Calculated properties

With DFT-LDA, we obtain for the Nb₂CuCS₂(112̄0) surface [P3m1] (10.0 Å thick film) (remark: doubtful: it includes the strain energy of another functional's geometry) a surface energy of 1.85 J/m2. With HLE16, we obtain for a Bi_Te center in WMoS₃Te [R3m] (substitution level 1/4) (remark: doubtful: the moment doesn't fit the electron count, so bands are partly filled on this k-mesh) a net spin moment of the cell of 0.751 μB and a largest spin moment on one atom of 0.230 μB. Calculations on ordered Zr₀.₂₅Ti₀.₇₅Se₃ [Cm] with PBEsol+DMFT yield a largest lasting moment of a d shell in the paramagnet of 0.000 μB and a largest instantaneous moment of a d shell of 1.509 μB. Calculations on Bi substituting for Se (site 2 of 2) in RbSe [P31m] (1 in 18) with LAK yield a net spin moment of the cell of 1 μB and a largest spin moment on one atom of 0.310 μB. Calculations on Cd₈La₂LiZn [Pmm2] with MS-B86bl (remark: doubtful: it includes the strain energy of another functional's geometry) yield an energy of mixing from Cd4LaZn and Cd4LaLi in the Pmma structure of 1.789 meV/atom. Calculations on TiRuRhZn [F4̄3m] with mTASK yield a computed band gap of 0.00 eV. With HSE, we obtain for Ca₃HfZr₂N₆ [C2/m] a computed smallest direct gap of 1.742 eV. With PBEsol+DMFT, we obtain for a neutral Nb interstitial in BaNb5O8 [P4/m] (28-atom cell) a largest lasting moment of a d shell in the paramagnet of 0.080 μB and a largest instantaneous moment of a d shell of 1.537 μB. Calculations on a neutral V_Ag center (site 1 of 4) in Ag₃AsO₄ [P1̄] (32 atoms per supercell, pure elements as reference) with MACE-MPA-0 (machine-learned potential) yield a formation energy of 0.24 eV. Calculations on a neutral Alᵢ center in CaPtAuAl₂ [P4/nmm] (30 atoms/cell) with r2SCAN+SOC yield a density of states within about 0.4 eV of the Fermi level of 0.412 states/eV per atom. Calculations on a Si_Ga center (site 1 of 7) in Ga₇P₂Sb₅ [Cm] (substitution level 1/21) with HSE yield a computed gap between filled and empty levels of 0.000 eV. Calculations on Zn substituting for Cu in TiCuAl [I4mm] (1 in 9) with SevenNet-l3i5 (machine-learned potential) yield a substitution energy of 0.17 eV. Calculations on the TiNb₂Ru₆Al₃(001) surface [Immm] (6.5 Å thick film) with GGA-PBEsol yield a surface energy of 2.75 J/m2. With GGA-PBEsol, we obtain for a slab model of the (101̄1) surface of Fe₃AlGe (approximately 8 Å thick, indexed in the unit cell of the ordered structure) a computed band gap of 0.00 eV. With r²SCAN, we obtain for ZrSn2SSe5 [Cm] a computed smallest direct gap of 0.867 eV. Calculations on the (010) surface of Pt5PdGe2Si [Amm2] (22.8 Å film) with PET-OMAD-S (machine-learned potential) yield a surface energy of 1.44 J/m2. With rMS-RPBEl, we obtain for LaGa₃Al₄O₁₂ [Cm] (remark: doubtful) a hole mass (harmonic mean over directions) of 3.889 m_e. With DFT-LDA, we obtain for MgBeHg₈S₄Se₆ [C2] (remark: doubtful: it includes the strain energy of another functional's geometry) an energy of mixing from MgHg4S2Se3 and BeHg4S2Se3 in the Imm2 structure of -9.198 meV/atom. With r2SCAN+D3(BJ), we obtain for Zr₃V₃C [Fd3̄m] a density of states within about 0.4 eV of the Fermi level of 1.216 states/eV per atom. With HSE, we obtain for a P_Te center in Co₂PtTe₄ [I4₁/amd] (substitution level 1/16) a density of states within about 0.4 eV of the Fermi level of 0.323 states/eV per atom. With GGA-PBEsol, we obtain for Ga₃Al₂N₂Sb₃ [Cm] a bulk modulus of 70 GPa. Calculations on V4AgGaC2 [P-6m2] with MACE-MPA-0 (machine-learned potential) yield a shear modulus (Hill average) of 75.00 GPa, a Young's modulus (Hill average) of 193.2 GPa, an elastic constant C11 of 269.6 GPa, an elastic constant C12 of 101.2 GPa, an elastic constant C13 of 104.5 GPa and an elastic constant C33 of 213.7 GPa. With HSE, we obtain for the (100) surface of Ba2HfSe4 [I4/mmm] (7.7 Å film) a computed smallest direct gap of 1.841 eV. Calculations on the SrLa₂Ag(110) surface [P4mm] (8.0 Å thick film) with HSE yield a density of states within about 0.2 eV of the Fermi level of 0.949 states/eV per atom.